Calculated properties

Task: estimate the r²SCAN+rVV10 result for Al1 Cl6 Co1 (C2, No. 5).
Answer: enthalpy of formation -1.41 eV atom⁻¹

Q: What does rVV10 give for RbIn4I5 (I4/m) (remark: doubtful: it includes the strain energy of another functional's geometry)?
A: The enthalpy of formation is -0.96 eV atom⁻¹.

Task: estimate the LDA result for Au2 Ba1 P4 (Fddd, No. 70) (remark: doubtful: it includes the strain energy of another functional's geometry).
Answer: enthalpy of formation -0.41 eV atom⁻¹

Task: estimate the r²SCAN result for Al1 Hf2 N1 Zr1 (Cmc2_1, No. 36).
Answer: enthalpy of formation -1.07 eV atom⁻¹